We ran r²SCAN on YNb₅VSn₆ (Cmm2, no. 35) and found that its average bond length from V to its 10 closest atoms is 2.882 angstrom.

We ran r²SCAN on YNbV₅Sn₆ (Cmm2, no. 35) and found that its average bond length from V to its 10 closest atoms is 2.806 angstrom.